Computed values

HSE06 predicts that γ-MnS [P6$_{3}$mc] (remark: not the ground state) has a largest atomic spin magnetic moment of 4.517 μB. In the lab, it shows an ordered moment of 5 μB (wurtzite, for Mn).
PBEsol predicts that Zn$_{3}$CdBi [P2$_{1}$/m] has a ρ of 8.936 g/cm3, a mean distance to the closest neighbouring atom of 2.697 Å, a lattice parameter along the a axis of 4.156 Å, a b-axis lattice constant of 4.105 Å, a c-axis lattice parameter of 11.30 Å and a β angle of the conventional unit cell of 94.05 degrees.
PBEsol gives SrMoS$_{3}$ [Pm-3m] a cell volume per atom of 21 Å^3/atom.
r²SCAN predicts that NaBeAs [P63/mmc] (-1% biaxial strain in the (10-10) plane) has a minimum optical phonon frequency ω$_{min}$ at the Γ point (imaginary modes negative) of 70.10 cm^-1, a relative permittivity ε$_{r}$ (electronic contribution, averaged over directions) of 7.102 and a directionally averaged long-wavelength refractive index of 2.665.